With HSE06 ΔSCF on r2SCAN+rVV10 geometries, we obtain for a Se atom (in HSe; bonded to H, and to Ge of the surface) of reacted H2Se (split into HSe (on Ge) and H (on Ge)) on adsorbate-free Ge(100) with buckled Ge-Ge dimers in a p(2×2) arrangement (coverage 0.78 per nm²) (remark: its lab check passed, but had no case like this; its calibration, in a metal, may not carry over; other products may be lower) a BE(Se 3d5/2) relative to E$_{vac}$ of the surface prior to adsorption (single-line experimental calibration) of 59.01 eV.